According to r2SCAN+rVV10, tricarbonyl(trimethylenemethane)ruthenium adsorbed on a full inhibitor layer of (dimethylamino)trimethylsilane (bound by SiMe3(NMe2) → SiC3H9* + C2H6N*; 0.8 per nm²) on unpassivated a-HfO2 slab without adsorbates (in-plane cell area 1.19 nm²) (remark: not checked against measurements; one patch of a glass that a learned potential made) has a molecular adsorption energy (negative if bound) of -1.03 eV.